platinum ditelluride in P-3m1, No. 164, Sb dopant on a Te site, 16.7% Sb by LDA (VWN) => DOS near E<sub>F</sub> (about ±0.4 eV) 0.312 states/eV per atom
D023 ZrAl3 in I4/mmm, Ga substituting for Al (site 2 of 3), 16.7% Ga by DFT (PBEsol) => DOS near E<sub>F</sub> (about ±0.4 eV) 0.269 states/eV per atom
rock-salt YP in Fm-3m by DFT (PBE) => DOS near E<sub>F</sub> (about ±0.4 eV) 0.119 states/eV per atom
V<sub>3</sub>TaNb<sub>2</sub>C<sub>6</sub> in P-6, No. 174 by DFT (PBE) => DOS near E<sub>F</sub> (about ±0.4 eV) 0.515 states/eV per atom
TiW2CN2 in P-6m2 by DFT (PBEsol) => DOS near E<sub>F</sub> (about ±0.4 eV) 0.239 states/eV per atom
Mn3Si in Fm-3m by DFT (PBE) (remark: doubtful) => DOS near E<sub>F</sub> (about ±0.4 eV) 0.829 states/eV per atom, degree of spin polarisation around E<sub>F</sub> 70.67 %, largest local spin magnetic moment μ<sub>spin</sub> 2.197 Bohr magnetons; vs lab value: ordered moment 2 μB (Heusler type, for Mn, Mn I site, approximate)
Zr<sub>3</sub>Ta<sub>2</sub>C<sub>5</sub> in C2/m, No. 12, W dopant on a Zr site (site 2 of 2), 1 in 9 by r2SCAN+SOC => DOS near E<sub>F</sub> (about ±0.4 eV) 0.246 states/eV per atom
GeSiCSn in P3m1, B substituting for C, 11.1% B by DFT (PBE) => DOS near E<sub>F</sub> (about ±0.4 eV) 0.094 states/eV per atom
fcc copper, neutral N interstitial defect, 27-atom cell by PW91 => DOS near E<sub>F</sub> (about ±0.4 eV) 0.297 states/eV per atom
W<sub>3</sub>MoSi<sub>8</sub> in Cmmm, No. 65 by r2SCAN meta-GGA => DOS near E<sub>F</sub> (about ±0.4 eV) 0.100 states/eV per atom
Al<sub>3</sub>InSb<sub>3</sub>N in R3m, No. 160 by DFT-LDA => DOS near E<sub>F</sub> (about ±0.4 eV) 0.304 states/eV per atom, ΔH<sub>mix</sub> relative to In<sub>4</sub>Sb<sub>3</sub>N (P-43m) and Al<sub>4</sub>Sb<sub>3</sub>N (P-43m) -13.19 meV per atom
Hf<sub>3</sub>Zr<sub>3</sub>CN<sub>5</sub> in P2/m, No. 10, neutral Zr monovacancy (next to 6 N), 24-atom cell by DFT (PBE) => DOS near E<sub>F</sub> (about ±0.4 eV) 0.210 states/eV per atom
tantalum diselenide, Nb dopant on a Ta site in a sheet, 1 in 12 by r2SCAN meta-GGA => DOS near E<sub>F</sub> (about ±0.4 eV) 0.419 states/eV per atom
In<sub>2</sub>NAs in R3m, No. 160, O dopant on a N site, under -2% of biaxial strain in the (0001) plane (on the ordered crystal's own axes), 1 in 7 by DFT (PBEsol) => DOS near E<sub>F</sub> (about ±0.4 eV) 0.252 states/eV per atom
Nb4S5Se3 in P3m1 by PBE+SOC (remark: doubtful: the average over energy may be far from the value at the Fermi level itself, and can even change the other way) => DOS near E<sub>F</sub> (about ±0.4 eV) 0.696 states/eV per atom
Cd3SnS4 in Cmmm, As substituting for S (next to 4 Cd and 2 Sn), 25% As by DFT (PBE) (remark: doubtful: the average over energy may be far from the value at the Fermi level itself, and can even change the other way) => DOS near E<sub>F</sub> (about ±0.4 eV) 0.171 states/eV per atom
MoNiSi in F-43m, No. 216, Pd dopant on a Ni site, 1 in 8 by DFT (PBE) => DOS near E<sub>F</sub> (about ±0.4 eV) 0.945 states/eV per atom, total magnetic moment per cell 0.003 Bohr magnetons, largest local spin magnetic moment μ<sub>spin</sub> 0.001 Bohr magnetons
AgCu<sub>5</sub>Sn<sub>2</sub> in Pmm2, No. 25, Li dopant on an Ag site, 1 in 4 by r2SCAN meta-GGA => DOS near E<sub>F</sub> (about ±0.4 eV) 0.252 states/eV per atom
AuCuSn<sub>2</sub> in P3m1, No. 156 by r2SCAN meta-GGA (remark: doubtful) => DOS near E<sub>F</sub> (about ±0.4 eV) 0.306 states/eV per atom
E-phase TiNiSi, Al dopant on a Si site, 1 in 8 by DFT (PBEsol) => DOS near E<sub>F</sub> (about ±0.4 eV) 0.592 states/eV per atom
cobalt aluminide in R-3m, No. 166, neutral Co antisite on the Al site, 32-atom cell by DFT (PBEsol) => DOS near E<sub>F</sub> (about ±0.4 eV) 0.980 states/eV per atom, degree of spin polarisation around E<sub>F</sub> -29.91 %, total magnetic moment per cell 11.08 Bohr magnetons, largest local spin magnetic moment μ<sub>spin</sub> 1.108 Bohr magnetons
W<sub>2</sub>MoReSe<sub>8</sub> in Pmm2, No. 25 by r2SCAN+D3(BJ) => DOS near E<sub>F</sub> (about ±0.4 eV) 0.221 states/eV per atom
palladium diselenide in Pbca, No. 61, neutral Se antisite on the Pd site, 24-atom cell by r2SCAN+rVV10 => DOS near E<sub>F</sub> (about ±0.4 eV) 0.524 states/eV per atom
RuO2 in P42/mnm, Cl substituting for O, 1 in 16 by LAK => DOS near E<sub>F</sub> (about ±0.4 eV) 0.556 states/eV per atom
HfZr2CN2 in P3m1 by DFT (PBE) => DOS near E<sub>F</sub> (about ±0.4 eV) 0.290 states/eV per atom
NbMo<sub>2</sub>CN<sub>2</sub> in P-6m2, No. 187 by rVV10 => DOS near E<sub>F</sub> (about ±0.4 eV) 0.273 states/eV per atom
Mo<sub>3</sub>GeSi<sub>5</sub> in Fmm2, No. 42 by AM05 => DOS near E<sub>F</sub> (about ±0.4 eV) 0.135 states/eV per atom
yttrium dodecaboride in Fm-3m, No. 225 by DFT (PBEsol) (remark: doubtful) => DOS near E<sub>F</sub> (about ±0.4 eV) 0.075 states/eV per atom
Co2RuNi2Si10 in Imm2 by DFT (PBE) => DOS near E<sub>F</sub> (about ±0.4 eV) 0.302 states/eV per atom, ΔH<sub>mix</sub> relative to Co<sub>3</sub>Ni<sub>2</sub>Si<sub>10</sub> (Immm) and Ru<sub>3</sub>Ni<sub>2</sub>Si<sub>10</sub> (Immm) 5.016 meV per atom
Pd<sub>5</sub>TlAs in P4/mmm, No. 123, neutral Tl antisite on the Pd site (12-fold site), 28-atom cell by revTPSS => DOS near E<sub>F</sub> (about ±0.4 eV) 0.301 states/eV per atom
CoNi3Si8 in Cmmm, neutral Si vacancy (next to 2 Co, 2 Ni and 6 Si), 24-atom cell by r2SCAN meta-GGA => DOS near E<sub>F</sub> (about ±0.4 eV) 0.256 states/eV per atom
TiMoS<sub>2</sub>Se<sub>2</sub> in P3m1, No. 156, neutral S antisite on the Se site (next to 3 Ti), 24-atom cell by rVV10 (remark: doubtful) => DOS near E<sub>F</sub> (about ±0.4 eV) 0.285 states/eV per atom